Computed values

With HSE06, we obtain for the Cu–C complex (Cuᵢ–C_{O}) in alpha-aluminium oxide (No. 167) (charge state 0, total spin 1/2, approximate point group C1) a N↑ − N↓ summed over all Al atoms of 0.05 electrons, a N↑ − N↓ summed over all C atoms of 0.33 electrons, a N↑ − N↓ summed over all Cu atoms of 0.41 electrons and a N↑ − N↓ summed over all O atoms of 0.21 electrons.
Calculations on an Os-for-Al substitution in wurtzite aluminium nitride (No. 186) (spin-1/2 center with charge +2, near-Cs symmetry) with PBEsol on HSE06 geometries yield a N↑ − N↓ summed over all Al atoms of 0.08 electrons, a N↑ − N↓ summed over all N atoms of 0.34 electrons and a N↑ − N↓ summed over all Os atoms of 0.58 electrons.